DFT results

With ωB97X-D3(BJ), we obtain for gaseous Ti(SiH3)Cl3 (name: trichloro(silyl)titanium) a r(Ti-Si) of 2.510 Å, a Ti(center)–Cl(ligand) distance of 2.169 Å, a smallest chlorine–titanium–chlorine angle of 118 deg, a θ_max(Cl–Ti–Cl) of 119 deg and a chlorine–titanium–silicon angle of 97 deg.

Calculations on gaseous Ti(SiMe3)Cl3⁺ (doublet, rearranged, cation of: trichloro(trimethylsilyl)titanium) with ωB97X-D3(BJ) yield a r(Ti-Si) of 3.155 Å and a minimum Ti-Cl distance of 2.163 Å.